reaction of adsorbed cyclo[C(CHCH₃)CHCH(O)CHCHCH] with adsorbed O to adsorbed cyclo[C(CHCH₂)CHCH(O)CHCHCH] and OH on Mo(111) | harmonic transition-state theory on optB88-vdW//rev-vdW-DF2 (remark: the same calculation in rev-vdW-DF2 missed its lab check on barriers) | log10 of the forward rate constant in s⁻¹ (200 °C, per site at unit coverages): 4.2 | log10 of the forward rate constant in s⁻¹ (300 °C, per site at unit coverages): 5.7 | log10 of the forward rate constant in s⁻¹ (400 °C, per site at unit coverages): 6.8 | log10 of the backward rate constant in s⁻¹ (300 °C, per site at unit coverages): 7.5
formation of Al(CH₃)₂* and CH₃* from Al(CH₃)₃* on the (0001) facet of Ru already carrying 5.9 CH₃* per nm², 1.02 nm² of surface per periodic cell | harmonic transition-state theory on rev-vdW-DF2 (remark: this method missed its lab check on clean surfaces' barriers; the layer rearranges into a higher form than its reference, and a lower one may exist; may be too fast, as any rise to the separated fragments isn't counted) | log10 of the forward rate constant in s⁻¹ (200 °C): 10.6 | log10 of the forward rate constant in s⁻¹ (300 °C): 11.1 | log10 of the forward rate constant in s⁻¹ (400 °C): 11.5 | log10 of the reaction probability per collision from the gas (300 °C, if the layer doesn't block it): 0.0
surface reaction Al(CH₃CH(CH₃)O)Cl₂(ads) → AlCl₂(ads) + CH₃CH(CH₃)O(ads) on Al-terminated γ-TiAl(110) | harmonic transition-state theory on r2SCAN+rVV10//rev-vdW-DF2 (remark: the same calculation in rev-vdW-DF2 missed its lab check on barriers; the slab's lower magnetic state isn't used) | log10 of the forward rate constant in s⁻¹ (200 °C): 3.0 | log10 of the forward rate constant in s⁻¹ (300 °C): 4.8 | log10 of the forward rate constant in s⁻¹ (400 °C): 6.0 | log10 of the backward rate constant in s⁻¹ (300 °C, per site at unit coverages): 8.3 | log10 of the reaction probability per collision from the gas (300 °C): 0.0
SiClF₃_ads → SiClF₂_ads + F_ads on silicon-terminated tetragonal MoSi₂(112) | harmonic transition-state theory on optB88-vdW//rev-vdW-DF2 (remark: the same calculation in rev-vdW-DF2 missed its lab check on barriers; only an estimate, as no saddle converged) | log10 of the forward rate constant in s⁻¹ (200 °C): 4.2 | log10 of the forward rate constant in s⁻¹ (300 °C): 5.5 | log10 of the forward rate constant in s⁻¹ (400 °C): 6.4 | log10 of the backward rate constant in s⁻¹ (300 °C, per site at unit coverages): -3.2 | log10 of the reaction probability per collision from the gas (300 °C): -7.3